First-principles data

Calculations on the isolated neutral S–Ni diatomic system (lowest-energy electronic solution found, vs. two non-interacting atoms) with scalar-relativistic Hartree-Fock (remark: not checked against measurements) yield a pair potential V(r) at r = 1.8 Å of 0.942 eV.